Simulation summary

When Ti in Fm-3m is calculated with DFT-PBEsol, the bulk modulus B$_0$ is 115 GPa. When Ti (α (hcp), P63/mmc) is measured, the bulk modulus is 105.1 GPa.